r2SCAN predicts that an O atom (bonded to 1 In and 2 Ga; 2.69 Å from the defect) (the lower in shift of 2 such) at an O vacancy holding one H (charge +1; as H on metal; the missing O was bonded to 3 Ga; nearest metals Ga at 1.9 Å, Ga at 2.3 Å, Ga at 2.7 Å, Ga at 2.9 Å and Ga at 2.9 Å) in non-crystalline In-Ga oxide of metal composition In:Ga = 1:2 (remark: not checked against measurements; a learned potential made the glass; without the cell's charged background, about 0.2 eV higher per unit of positive charge; with the core hole its sign may differ) has an initial-state O 1s binding-energy shift (relative to its element's mean in the defect-free film) of -0.14 eV and an initial-state O 1s binding-energy shift (relative to the same atom without the defect) of 0.26 eV.
r2SCAN predicts that an O atom (neighbours In at 2.06 Å (which has 5 O), In at 2.17 Å (6 O), In at 2.20 Å (4 O); 2.69 Å from the defect) at an O vacancy with one H 2.8 Å away (charge -1; as H on metal; the missing O was bonded to 4 In; the metals nearest to the vacant site are In at 1.8 Å, In at 2.1 Å, In at 2.1 Å, In at 2.6 Å and In at 3.7 Å) in glassy In2O3 (remark: not checked against measurements; a learned potential made the glass; it may ionize in a larger cell; metals trap two of the electrons, and in HSE06 such forms are almost never as stable as charge +1; without the cell's charged background, about 0.2 eV higher per unit of positive charge; with the core hole its sign may differ) has an initial-state O 1s binding-energy shift (relative to its element's mean in the defect-free film) of -0.35 eV and an initial-state O 1s binding-energy shift (relative to the same atom without the defect) of -0.35 eV.
r2SCAN predicts that an O atom (bonded to 2 In and 1 Ga; 2.57 Å from the defect) at an O vacancy holding one H (charge -1; as H on metal; the missing O was bonded to 2 In and 1 Ga; nearest metals Zn at 1.6 Å, Ga at 1.7 Å, In at 2.3 Å, In at 2.5 Å and In at 3.7 Å) in In-Ga-Zn oxide (amorphous, 1:2:1 metal atomic ratio) (remark: not checked against measurements; a learned potential made the glass; metals trap two of the electrons, and in HSE06 such forms are almost never as stable as charge +1; without the cell's charged background, about 0.2 eV higher per unit of positive charge; with the core hole its sign may differ) has an initial-state O 1s binding-energy shift (relative to its element's mean in the defect-free film) of -0.52 eV and an initial-state O 1s binding-energy shift (relative to the same atom without the defect) of -0.37 eV.
r2SCAN predicts that an O atom (bonded to 2 In and 2 Ga; 2.87 Å from the defect) at an O vacancy with one H 4.0 Å away (charge +1; as H on metal; the missing O was bonded to 1 In and 2 Zn; the metals nearest to the vacant site are Zn at 1.8 Å, In at 2.2 Å, Zn at 2.3 Å, In at 2.8 Å and Ga at 3.1 Å) in melt-quenched amorphous InGaZnO4 (quench rate 270 K/ps) (remark: not checked against measurements; a learned potential made the glass; includes a lasting rearrangement of the glass; without the cell's charged background, about 0.2 eV higher per unit of positive charge; with the core hole its sign may differ) has an initial-state O 1s binding-energy shift (relative to its element's mean in the defect-free film) of 0.03 eV and an initial-state O 1s binding-energy shift (relative to the same atom without the defect) of 0.10 eV.
r2SCAN predicts that an O atom (bonded to 1 In and 2 Ga; 3.38 Å from the defect) at an O vacancy holding two H (charge +2; as one H on metal and a hydroxyl; the missing O was bonded to 2 In and 1 Ga; nearest metals Ga at 1.9 Å, In at 2.2 Å, In at 2.2 Å, In at 3.4 Å and In at 3.7 Å) in non-crystalline In-Ga oxide of metal composition In:Ga = 2:1 (remark: not checked against measurements; a learned potential made the glass; without the cell's charged background, about 0.2 eV higher per unit of positive charge; with the core hole its sign may differ) has an initial-state O 1s binding-energy shift (relative to its element's mean in the defect-free film) of -0.14 eV and an initial-state O 1s binding-energy shift (relative to the same atom without the defect) of 0.05 eV.
r2SCAN predicts that an O atom (bonded to 3 In and 1 Ga; 3.13 Å from the defect) at interstitial H (charge -1; as H on metal; nearest metals In at 1.8 Å, Ga at 2.0 Å, Zn at 2.0 Å, Ga at 2.8 Å and Ga at 3.1 Å) in In-Ga-Zn oxide (amorphous, 3:2:1 metal atomic ratio) (remark: not checked against measurements; a learned potential made the glass; usually not the lowest form at this charge; without the cell's charged background, about 0.2 eV higher per unit of positive charge; with the core hole its sign may differ) has an initial-state O 1s binding-energy shift (relative to its element's mean in the defect-free film) of 0.41 eV and an initial-state O 1s binding-energy shift (relative to the same atom without the defect) of -0.13 eV.
r2SCAN predicts that an O atom (bonded to 2 Ga and 1 Zn; 3.70 Å from the defect) at interstitial H (charge +1; as a hydroxyl; nearest metals Ga at 2.4 Å, Ga at 2.5 Å, Zn at 2.6 Å, Zn at 2.7 Å and Ga at 2.9 Å) in In-Ga-Zn oxide (amorphous, 1:3:6 metal atomic ratio) (remark: not checked against measurements; a learned potential made the glass; without the cell's charged background, about 0.2 eV higher per unit of positive charge; with the core hole its sign may differ) has an initial-state O 1s binding-energy shift (relative to its element's mean in the defect-free film) of 0.11 eV and an initial-state O 1s binding-energy shift (relative to the same atom without the defect) of 0.23 eV.
r2SCAN predicts that an O atom (bonded to 4 In; 2.37 Å from the defect) at an O vacancy holding one H (charge +1; as H on metal; the missing O was bonded to 3 In and 1 Ga; nearest metals In at 2.5 Å, In at 2.5 Å, In at 2.7 Å, Ga at 2.7 Å and In at 3.0 Å) in non-crystalline In-Ga oxide of metal composition In:Ga = 1:1 (remark: not checked against measurements; a learned potential made the glass; includes a lasting rearrangement of the glass; without the cell's charged background, about 0.2 eV higher per unit of positive charge; with the core hole its sign may differ) has an initial-state O 1s binding-energy shift (relative to its element's mean in the defect-free film) of -0.14 eV and an initial-state O 1s binding-energy shift (relative to the same atom without the defect) of -0.31 eV.
r2SCAN gives an O atom (bonded to 2 Ga and 1 Zn; 2.91 Å from the defect) at an O vacancy (charge 0; the missing O was bonded to 2 Ga and 1 Zn; nearest metals Ga at 1.6 Å, Ga at 1.7 Å, Zn at 2.6 Å, Ga at 3.0 Å and Ga at 3.3 Å) in non-crystalline Ga-Zn oxide of metal composition Ga:Zn = 5:1 (remark: not checked against measurements; a learned potential made the glass; with the core hole its sign may differ) an initial-state O 1s binding-energy shift (relative to its element's mean in the defect-free film) of 0.20 eV and an initial-state O 1s binding-energy shift (relative to the same atom without the defect) of 0.34 eV.
r2SCAN gives an O atom (bonded to 2 In and 2 Zn; 3.80 Å from the defect) at interstitial H (charge +1; as a hydroxyl; nearest metals Zn at 2.4 Å, Zn at 2.4 Å, In at 2.5 Å, In at 2.6 Å and In at 2.7 Å) in In-Ga-Zn oxide (amorphous, 2:1:3 metal atomic ratio) (remark: not checked against measurements; a learned potential made the glass; without the cell's charged background, about 0.2 eV higher per unit of positive charge; with the core hole its sign may differ) an initial-state O 1s binding-energy shift (relative to its element's mean in the defect-free film) of -0.32 eV and an initial-state O 1s binding-energy shift (relative to the same atom without the defect) of 0.34 eV.
r2SCAN predicts that an O atom (bonded to 2 Ga and 1 Zn; 3.37 Å from the defect) at interstitial H (charge +1; as a hydroxyl; nearest metals Zn at 2.3 Å, Zn at 2.4 Å, Ga at 2.5 Å, Zn at 2.8 Å and Zn at 3.0 Å) in non-crystalline Ga-Zn oxide of metal composition Ga:Zn = 1:2 (remark: not checked against measurements; a learned potential made the glass; without the cell's charged background, about 0.2 eV higher per unit of positive charge; with the core hole its sign may differ) has an initial-state O 1s binding-energy shift (relative to its element's mean in the defect-free film) of 0.06 eV and an initial-state O 1s binding-energy shift (relative to the same atom without the defect) of 0.03 eV.
r2SCAN predicts that an O atom (bonded to 3 Ga; 3.50 Å from the defect) at an O vacancy holding one H (charge -1; as H on metal; the missing O was bonded to 1 In and 2 Ga; nearest metals In at 1.8 Å, Ga at 2.0 Å, Ga at 2.2 Å, Ga at 3.3 Å and Ga at 3.5 Å) in non-crystalline In-Ga oxide of metal composition In:Ga = 1:5 (remark: not checked against measurements; a learned potential made the glass; metals trap two of the electrons, and in HSE06 such forms are almost never as stable as charge +1; without the cell's charged background, about 0.2 eV higher per unit of positive charge; with the core hole its sign may differ) has an initial-state O 1s binding-energy shift (relative to its element's mean in the defect-free film) of 0.09 eV and an initial-state O 1s binding-energy shift (relative to the same atom without the defect) of 0.21 eV.
r2SCAN predicts that an O atom (bonded to 2 In and 1 Ga; 2.81 Å from the defect) at an O vacancy holding one H (charge +1; as H on metal; the missing O was bonded to 3 Ga; nearest metals Ga at 1.7 Å, Ga at 1.9 Å, Ga at 2.4 Å, Ga at 3.6 Å and Ga at 3.8 Å) in In-Ga-Zn oxide (amorphous, 1:4:1 metal atomic ratio) (remark: not checked against measurements; a learned potential made the glass; without the cell's charged background, about 0.2 eV higher per unit of positive charge; with the core hole its sign may differ) has an initial-state O 1s binding-energy shift (relative to its element's mean in the defect-free film) of -0.06 eV and an initial-state O 1s binding-energy shift (relative to the same atom without the defect) of 0.11 eV.